Computed values

* aqueous Sn-O scission with OH⁻ as the etching species (Sn(OH)<sub>3</sub>-OSn(OH)<sub>3</sub> cluster for SnO<sub>2</sub>), 3 further explicit waters, etchant at 1 mol/L, hydrolysis: ωB97M-V/SMD//B3LYP-D4 (remark: this method missed its lab check; the metal has fewer neighbors than in many solids, so may react far more easily than its film; the metal may hold too few waters; ωB97M-V's barriers on metals are below measured ones; forms with a further bridge, which can be much lower, were left out) gas-phase electronic contribution to ΔG‡ at 25 °C 38.6 kJ mol⁻¹, implicit-solvent correction to the activation free energy at 25 °C 1.4 kJ mol⁻¹, zero-point vibrational energy (ZPVE) contribution to the Gibbs energy of activation at 25 °C 0.4 kJ mol⁻¹, thermal contribution to the activation enthalpy (excluding zero-point energy) at 25 °C -3.4 kJ mol⁻¹, entropic component of the activation free energy (−TΔS, 25 °C) 6.9 kJ mol⁻¹
* amorphous InGaZnO4 (cooled at 270 K/ps), Zn atom (neighbours O at 1.87, 2.10, 2.21 and 2.30 Å; H at 1.67 Å; nearest metal Zn at 2.62 Å; 1.67 Å from the defect) at interstitial H (charge -1; as H on metal; nearest metals Zn at 1.7 Å, Zn at 1.7 Å, Zn at 2.4 Å, Zn at 2.5 Å and Zn at 3.0 Å): r2SCAN (remark: such values missed their lab check; a learned potential made the glass; usually not the lowest form at this charge; the sign means little, as η is near 1) C_Q (e²qQ/h) of ⁶⁷Zn -35.8 MHz, quadrupole asymmetry parameter η 0.97